At the mBEEF level, Sc₂S₃ (discandium trisulfide) in P3̄m1 (remark: doubtful: it includes the strain energy of another functional's geometry) shows a formation energy of -2.06 eV per atom. When Sc2S3 (Fddd) is measured, the formation enthalpy is -1171.5 kJ/mol, or -2.4284 eV/atom (298 K).
According to HSE06+D3(BJ), RbTaOI₂Br₂ in C2 has a formation energy of -1.71 eV per atom.
According to r2SCAN, PtAuGa in P63/mmc has a formation energy of -0.23 eV per atom.
According to r2SCAN, Ag₈SF₆ in R3̄ has a formation energy of -0.97 eV per atom.
According to r2SCAN, Mg3Cd3Se5Te in P3m1 has a formation energy of -1.07 eV per atom.
According to r2SCAN, CuAl in P6/mmm has a formation energy of -0.16 eV per atom. When CuAl (C2/m) is measured, the formation enthalpy is -9.8 kcal/mol (298 K).
At the PET-OMat-S+D3(BJ) (machine-learned potential) level, ordered SbSI₀.₇₅Cl₀.₂₅ in Cm shows a formation energy of -0.53 eV per atom.
According to N12, Pb₂HfO₄ in P4₂/mbc (remark: doubtful: it includes the strain energy of another functional's geometry) has a formation energy of -2.13 eV per atom.
According to r2SCAN+rVV10, Ti₂GaN in R3̄m has a formation energy of -1.33 eV per atom.
According to WC, CaAl₂Ga₂O₇ in P1̄ (remark: doubtful: it includes the strain energy of another functional's geometry) has a formation energy of -2.54 eV per atom.
At the MS-PBEl level, MgSnSe₃ in R3̄ shows a formation energy of -0.64 eV per atom.
According to r2SCAN, InCdF₃ in Pm3̄m has a formation energy of -2.14 eV per atom.